First-principles data

r²SCAN predicts that the 96 O atoms in amorphous form of InGaZnO₄ (no defects, quench #6) (remark: not checked against measurements; a learned potential made the glass) has a one-sigma scatter of initial-state 1s BE shifts among O atoms of 0.36 eV, a most negative O 1s core-level binding-energy shift from the average (initial-state approximation) of -1.06 eV and a highest initial-state O 1s binding energy minus the mean for the same atoms of 0.78 eV. r2SCAN+rVV10 gives single Al atom on a suspended 1T-PtSe₂ monolayer containing a single Pt vacancy (remark: this method missed its lab check; a much deeper state that heals the lattice may be missing; a lower state that displaces an atom of the sheet isn't counted) an adsorption energy at the most stable site, relative to the isolated atom (positive = bound) of 4.62 eV, a formation energy at the most stable site, referenced to bulk Al of -0.89 eV and an energy of the lowest-energy site referenced to the adatom on the pristine sheet of -2.69 eV. r2SCAN+rVV10 gives a surface Pt atom (bonded to 9 Pt, and to Si of the adsorbate; 0.2 Å above the adsorbate-free surface's top heavy atom) beside the adsorbed product of the step SiMe3(NMe2) → SiMe3* + NMe2* on bare Pt(111) surface (coverage 0.94 × 10¹⁴ cm⁻²) (remark: the program warned about the relaxation's electronic state; the product may have lower forms) a minimum bond distance r_min(Pt–Pt) of 2.76 Å, a longest Pt–Pt bond of 2.96 Å and a bond length between surface Pt and adsorbate Si of 2.34 Å. HSE06 gives oxygen vacancy in amorphous Ga–Zn–O (Ga:Zn = 2:1) (S7 (168-atom structural model)) (remark: a learned potential made the glass; not checked against measurements; corrected for the glass's own relaxation) a minimax barrier for long-range diffusion starting at the lowest-energy site, charge state +2 of 1.79 eV. transition-state theory on r2SCAN+rVV10 gives AlCl3 adsorbed on a full inhibitor layer of aniline (bound by aniline → C6H6N* + ½ H2; 2.0 per nm²), less one molecule per cell, on pristine W(110) (lateral cell area 1.48 nm², under 10 Pa of gas) (remark: not checked against measurements; with estimated vibrations) a log10 of the equilibrium fractional coverage of the molecular (non-dissociated) precursor state at 250 °C, ignoring its reactions of 0.0. transition-state theory on optB88-vdW//r2SCAN+rVV10 (no better than guessing on published processes) predicts that the initial uptake of MoO2Cl2 after the inhibitor (dimethylamino)trimethylsilane (100 Pa; a full layer wherever it stays) on Si(100)-(2×1), with one OH and one H on each dimer, and every OH on the same side of the row versus amorphous HfO2 with 6.7 OH per nm² (precursor gas at 10 Pa) (remark: r2SCAN+rVV10 missed its lab check on sticking probabilities; first steps on ideal surfaces, not a film's selectivity; one patch of a glass that a learned potential made; this approach missed its lab check on selectivity; uptake on hydroxylated Si may be too low) has a log10 of the uptake rate on hydroxylated Si over that on HfO2 (250 °C) of -21.4. HSE06-D3(BJ)//r2SCAN+rVV10 predicts that the reaction C2H3O2* + H2O → AcOH + OH* at a full inhibitor layer of acetic acid (bound by AcOH + OH* → C2H3O2* + H2O; 0.7 per nm²) on model SiOCH: methylated a-SiO₂, 2.8 Si-CH₃ nm⁻², 1.4 OH nm⁻² (in-plane cell area 1.45 nm²) (remark: r2SCAN+rVV10 missed its lab check on layers' densities and losses; one patch of a glass that a learned potential made; the slab may have a lower form) has an activation barrier from the adsorbed state of 0.53 eV, an energy of the transition state with respect to the separated reactants of 0.03 eV, an energy change of reaction from isolated reactants to adsorbed products of -0.48 eV, a reaction energy from the separated reactants to the separated products of -0.01 eV and an energy of desorption of the volatile product of 0.47 eV. harmonic transition-state theory on RPBE//rev-vdW-DF2 gives the CH₃CH(C)NC(CH₃)O* fragmentation step giving CH₃C(O)N* + CH₃CHC* on an Co(0001) slab a log10 of the rate constant of the forward reaction in s⁻¹ at 200 °C of 2.2, a log10 of the rate constant of the forward reaction in s⁻¹ at 300 °C of 4.1, a log10 of the rate constant of the forward reaction in s⁻¹ at 400 °C of 5.5 and a common logarithm of the rate constant of the back reaction in s⁻¹ per site, at 300 °C and unit coverages of -0.3. r²SCAN gives Al-substituted polar orthorhombic Hf₀.₅Zr₀.₅O₂ with Al on 6.25% of cation sites, having compensating vacancies on 1.56% and uncompensated vacancies on 1.56% of its O sites (stress-free, Hf₁₅Zr₁₅Al₂O₆₂ SQS supercell, one configuration) (remark: not checked against measurements) a direction-averaged clamped-strain static permittivity of 24.8, a mean electronic dielectric constant of 4.96, a static relative permittivity ε_r along the long axis a at constant strain of 20.8, an ε_b at fixed strain (static) of 26.2 and an ε_cc(0) at fixed strain, c being the polar axis of 27.5. PBEsol on rescaled r2SCAN geometries gives a free-standing [111] nanowire (d = 0.95 nm) of Al (Fm3̄m) (31 atoms per unit cell) (remark: this method missed its lab check on elements' work functions) a WF of 3.87 eV. rev-vdW-DF2 gives PhEt adsorbed on Ru(0001) (PhEt: ethylbenzene) (remark: this method missed its lab check on binding energies) a harmonic Gibbs free energy of adsorption at 10 Pa and 200 °C of -1.29 eV, a harmonic Gibbs free energy of adsorption at 10 Pa and 300 °C of -1.00 eV and a harmonic Gibbs free energy of adsorption at 10 Pa and 400 °C of -0.72 eV. PBE0-D3(BJ) on r2SCAN+rVV10 geometries gives the reaction Sr-O + H2O → Sr-OH + H-O of one molecule with one Sr-O bond in amorphous SrTiO₃ network (one representative site: d(Sr–O) = 2.65 Å, attacked Sr neighbors 7 O, leaving O neighbors 1 Ti + 3 Sr, ∠Sr–O–X = 101°, 116°, 125° from this bond) (remark: barely checked against measurements; a learned potential made the glass; other bonds change too; probably about 0.2 eV too low, to judge by coupled cluster on molecules; the search is unsure in glasses with a metal; a higher saddle may lie on the way) a reaction barrier measured from the free molecule and the empty glass of 0.08 eV. ωB97M-V//ωB97X-D3(BJ) predicts that gaseous C6HF5 (name: pentafluorobenzene) has an IE_v of 9.78 eV, an IP_ad of 9.41 eV and an adiabatic electron affinity of 0.20 eV. PBEsol gives the polar Pca2₁ phase of ZrO₂ with 3.12 cat.% Mg and compensating vacancies on 1.56% of O sites (ε_biax = +2%, (001) film, one Zr₃₁MgO₆₃ SQS, monodomain, axes: 1 long, 3 along P (P = 0 in fluorite)) (remark: not checked against measurements) an elastic stiffness C44 of 71 GPa, an elastic stiffness C55 of 58 GPa and an elastic stiffness C66 of 89 GPa. ωB97M-V without VV10//ωB97X-D3(BJ) gives gaseous HfCp2Cl (name: chlorobis(cyclopentadienyl)hafnium) a permanent dipole moment of 3.20 D. r²SCAN gives C on Sn's site in rutile SnO2 (P42/mnm) (neutral, C relaxed off the site, like an interstitial beside a vacancy) an on-site spring constant k_min of carbon in the most compliant direction of 21.6 eV/Å², an on-site force constant of C along the intermediate principal axis of 60.9 eV/Å² and an on-site spring constant k_max of carbon in the direction of greatest stiffness of 67.2 eV/Å². r2SCAN+rVV10 gives 1,2,4-triazole adsorbed on amorphous HfO2 with 6.7 OH per nm² (associative (non-dissociative) adsorption at 0.84 nm⁻²) (remark: one small patch, and a learned potential made the glass) a total Bader charge summed over the adsorbate atoms, net of nuclear charge of 0.03 e and an adsorption-induced change in vacuum level, ΔE_vac of -0.13 eV. transition-state theory on rev-vdW-DF2//r2SCAN+rVV10 gives the reaction Ge (adatom) + Si (top layer) → Ge (top layer) + Si (adatom) (an adatom's exchange into the top layer) on clean Si(001)-2×1, strained by −3.0% in its plane (2.22 nm² cell) (remark: not checked against measurements; a spin crossing wasn't calculated; a structure isn't fully relaxed; its electronic state is in doubt) a common logarithm of the reaction rate constant over the barrier (s⁻¹) at T = 400 °C of 4.1, a common logarithm of the reaction rate constant over the barrier (s⁻¹) at T = 600 °C of 6.2, a common logarithm of the reaction rate constant over the barrier (s⁻¹) at T = 800 °C of 7.5 and a common logarithm of the reaction rate constant over the barrier (s⁻¹) at T = 1000 °C of 8.4. ωB97M-V without VV10//ωB97X-D3(BJ) predicts that gaseous Co(O)H2 (name: dihydridooxocobalt) (remark: a species has a lower, rearranged form) has a permanent dipole moment of 3.24 D. RPBE//rev-vdW-DF2 gives iPr-dad adsorbed on Si-terminated CoSi2(111) (iPr-dad: 1,4-diisopropyl-1,4-diazabutadiene) (remark: the same calculation in rev-vdW-DF2 missed its lab check) an adsorption energy, with more negative values meaning stronger binding of -0.26 eV and a formation energy w.r.t. CH₄(g) + NH₃(g) + H₂(g) of 9.34 eV. HSE06 gives a dangling bond on an N atom bonded to three Ga, near SiO₂/polar-Al₀.₂₅Ga₀.₇₅N interfaces (1.0 Å into the Al0.25Ga0.75N from interface 2, the N face, (000-1), of Al0.25Ga0.75N against SiO2, total charge 0, reaction: N• + H2 → N-H + H) (remark: one path at one site in one model; not checked against measurements) an initial-state energy on the reaction path, measured from the bare neutral dangling bond and isolated H₂ of 0.79 eV, a transition-state energy relative to the isolated neutral dangling bond and gas-phase H₂ of 1.18 eV, a ΔE_FS vs. DB⁰ + H₂(g) of 0.20 eV and a ΔE_rxn (separated reactants → separated products) of -0.11 eV. r²SCAN gives an O atom (bonded to 1 Ga and 2 Zn; 2.48 Å from the defect) at interstitial H (charge -1; as H on metal; nearest metals Ga at 1.7 Å, In at 1.9 Å, Zn at 2.7 Å, In at 3.1 Å and Zn at 3.2 Å) in a-InGaZnO (In:Ga:Zn = 1:1:2) (remark: such values missed their lab check; a learned potential made the glass; usually not the lowest form at this charge) a C_Q(¹⁷O) of 5.05 MHz and an asymmetry parameter η of the electric field gradient tensor of 0.15. r2SCAN+rVV10 predicts that 2-atom Cu cluster on clean Si(100), p(2×2) asymmetric-dimer reconstruction (lowest-energy non-flat-lying structure) (remark: may include a change of the surface itself; an atom lies within the surface) has a shortest Cu-Cu distance in the cluster of 2.55 Å, a distance to the nearest surface Si atom of 2.35 Å, a Q_Bader of the cluster of 0.07 e, a total Hirshfeld spin moment of the cluster of 0.0 μ_B and a cluster–support adhesion energy, E_adh (gas-phase cluster fixed in the adsorbed geometry as reference, positive for binding) of 4.90 eV. transition-state theory on rev-vdW-DF2//r2SCAN+rVV10 gives the reaction O-H* + Ru(tmm)(CO)3 → O-Ru(CO)3(tmm·H)* (Ru(tmm)(CO)3 = tricarbonyl(trimethylenemethane)ruthenium) at a full inhibitor layer of trimethoxy(propyl)silane (bound by Si(nPr)(OMe)3 + H* → SiC5H13O2* + CH4O; 1.6 per nm²) on amorphous Ta2O5 with 4.7 OH per nm² (1.27 nm² cell, gas at 10 Pa) (remark: not checked against measurements; a higher saddle may lie on the way; an unconfirmed saddle; one patch of a glass that a learned potential made; the product can fall back, so it assumes a further step that takes 1 s; the slab has a lower form; with estimated vibrations) a log10 of the net turnover frequency in s⁻¹ at 150 °C, neglecting competing reactions of -12.1, a log10 of the net turnover frequency in s⁻¹ at 250 °C, neglecting competing reactions of -11.4 and a log10 of the net turnover frequency in s⁻¹ at 350 °C, neglecting competing reactions of -11.9. r2SCAN on r2SCAN+rVV10 geometries gives a Cl atom (bonded to W, and to Ru of the surface; one of 4 alike) of intact adsorbed WCl5 on bare RuAl(110) surface (coverage 1.00 × 10¹⁴ cm⁻²) (remark: at best metastable, as a reacted form is lower) a ground-state q_Bader(Cl) of -0.50 e. r2SCAN+rVV10 predicts that LaAlO₃ with the perovskite structure (epitaxial (001) film at +3% misfit strain, orthorhombic Imma) (remark: not checked against measurements) has an Al effective coordination number of 5.9, a maximum displacement d_max of Al from its ideal site of 0.00 Å and a maximum displacement d_max of O from its ideal site of 0.25 Å. r2SCAN+rVV10 gives a shorted capacitor of tetragonal (P4mm) PbTiO3 (001) between TiN(001) electrodes (17 cation planes thick, ending in TiO2, rock-salt TiN strained to fit the film, abrupt single-domain model, at the interface that the polarization points away from) (remark: not checked against measurements; the electrode is strained by up to 8.1%) an interface distance d from the film's terminal cations to the electrode's first atomic layer of 2.40 Å, a first-layer buckling of the electrode of 0.28 Å, a net charge of the nearer electrode half by Bader partitioning, normalised to interface area of 3.47 e/nm², an avg. Bader charge, outermost film O of -1.24 e and a maximum vertical offset Δz of the film's O from its outermost cations (positive toward the electrode) of 0.35 Å. rev-vdW-DF2 gives MoCl₄ (P3̄1m) (remark: not checked against measurements; has imaginary modes; open d shells are described poorly without a U) a heat of formation at 298 K from solid molybdenum and Cl₂ gas at 1 bar, with harmonic phonons of -0.981 eV atom⁻¹. binary-encounter-Bethe (BEB) theory on Hartree-Fock orbitals with an ωB97M-V threshold gives gaseous GaCl3(AsH3) (name: (arsine)trichlorogallium) (remark: not checked against measurements) a maximum total electron-impact ionization cross section of 16.3 Å² and an electron ionization (EI) cross-section peak energy of 70 eV. HSE06 predicts that the vacancy-O pair (v(Al)–O(N)) in AlN (charge +1, spin 3/2, about Cs symmetry, nucleus: N with 4 Al at 1.89 Å, 2.87 Å from the atom with the most spin, mean of 2 alike) (remark: a state with opposed spins is lower; the ground state is unsure) has an a_iso(¹⁴N) of 1.33 MHz, a ¹⁴N dipolar HFCC A_dip (A∥ = A_iso + 2A_dip) of 0.86 MHz, a ¹⁴N quadrupole coupling constant e²qQ/h of 0.16 MHz, a η_Q of 0.50, a local spin population from Voronoi analysis of 0.044 electrons and a s contribution to the site's PAW-sphere spin magnetisation of 0.002 electrons. rev-vdW-DF2 predicts that the reaction Cu(acac)2* → Cu(acac)* + acac* on Al-terminated θ-CuAl2(001) precovered with 21.9 Cu per nm² (1.83 nm² cell, acac: acetylacetonate) (remark: this method missed its lab check on clean surfaces' barriers; the barrier may be far too high, as the path may not begin at the reactant's lowest pose; the surface itself rearranges; counts from the reactant's rearranged layer; the layer is metastable) has a transition-state energy referenced to the vapour-phase reactant of -3.08 eV. r2SCAN+rVV10 with PBEsol's Born charges and ε∞ predicts that rutile TiO₂ with 4 Al_Ti and 2 V_O per 16-f.u. cell (lowest arrangement found, stress-free, space group C2/m, the ideal rutile cell's axes a ≤ b, single domain at 0 K and fixed strain) (remark: this method missed its lab check; undoped rutile TiO2 comes out much too soft) has a dielectric constant along c between fields of ±1 MV/cm of 45.5, a ΔP_c at 1 MV/cm of 3.94 μC/cm² and a stored energy density U under an electric field of 1 MV/cm along c of 1.96 J/cm³.